According to RPA@r2SCAN, Pt2NiPdGe2 [P-4m2] has an energy of mixing from PtNiGe and PtPdGe in the P4/nmm structure of 0.670 meV/atom.